First-principles data

AlB3N3P (Cm) by MACE-MPA-0+D3(BJ) (machine-learned potential) -> volume 11.1 Å³ per atom